Computed values

amorphous HfO2 with 6.7 OH per nm², surface O atom (bonded to 3 Hf, and to Hf of the adsorbate; 3.6 Å below the adsorbate-free surface's top heavy atom; one of 2 alike) beside intact adsorbed Hf(OMe)4, coverage 0.84 per nm² by HSE06 ΔSCF on r2SCAN+rVV10 geometries (remark: its lab check passed, but had no case like this; one small patch, and a learned potential made the glass) => O 1s core-electron binding energy (CEBE) from the adsorbate-free substrate's vacuum level on a scale anchored to one measured line 534.77 eV, oxygen 1s core-electron binding energy shift (ΔCEBE) from the same level in the substrate 0.42 eV
α-cristobalite SiO2(101) with 4.9 single silanols per nm², surface O atom (bonded to H and Si, and to Zn of the adsorbate; 0.1 Å below the adsorbate-free surface's top heavy atom) beside the adsorbed product of the step Zn-O-H* + Hf(NMe2)4 → Zn-O-Hf(NMe2)3* + HNMe2 (earlier: ZnMe2 binds at O-H and loses Me as CH4, then H2O replaces the grafted group's Me with OH, releasing CH4), coverage 0.61 per nm² by PBEsol ΔSCF on r2SCAN+rVV10 geometries (remark: its lab check passed, but had no case like this; the product may have lower forms) => O 1s core-electron binding energy (CEBE) from the adsorbate-free substrate's vacuum level on a scale anchored to one measured line 539.09 eV, oxygen 1s core-electron binding energy shift (ΔCEBE) from the same level in the substrate 1.15 eV
amorphous Al2O3 bearing 7.2 OH groups per square nanometer, surface O atom (bonded to 3 Al; accepting an H bond from O; 2.9 Å below the adsorbate-free surface's top heavy atom) beside intact adsorbed SiMeCl3, θ = 0.90 nm⁻² by PBEsol ΔSCF on r2SCAN+rVV10 geometries (remark: its lab check passed, but had no case like this; one small patch, and a learned potential made the glass; the surface is metastable, as it has a lower form; at best metastable, as a reacted form is lower; a bond of the surface opens) => O 1s core-electron binding energy (CEBE) from the adsorbate-free substrate's vacuum level on a scale anchored to one measured line 536.03 eV, oxygen 1s core-electron binding energy shift (ΔCEBE) from the same level in the substrate -0.02 eV